First-principles data

Hf2IrB2 in P4/mbm by r2SCAN → compression modulus 245 GPa
Na2CdO2 in Cc, #9 by r2SCAN+U → average volume per atom 14.8 Å³/atom
Zr2CuAl3 in P63/mmc, #194 by r2SCAN → average volume per atom 16.9 Å³/atom
U2Nb in P6/mmm, #191 by r2SCAN → crystal density 16.55 g cm⁻³, energy above the lowest-energy combination of other phases 15 meV/atom, atomisation energy per atom 5.77 eV/atom, Fermi-level density of states 1.35 per eV per atom
Ta6CN2 in P312, #149 by r2SCAN → compression modulus 297 GPa
K2AgF6 in I4/mmm, #139 by r2SCAN → crystal density 3.52 g cm⁻³, energy above the lowest-energy combination of other phases -38 meV/atom, atomisation energy per atom 3.09 eV/atom
LiBC2O6 in C2221, #20 by r2SCAN → crystal density 2.16 g cm⁻³, energy above the lowest-energy combination of other phases 22 meV/atom, atomisation energy per atom 5.85 eV/atom
LaNiCu3Zn in P-6m2, #187 by r2SCAN → net spin moment 0.00 μB per atom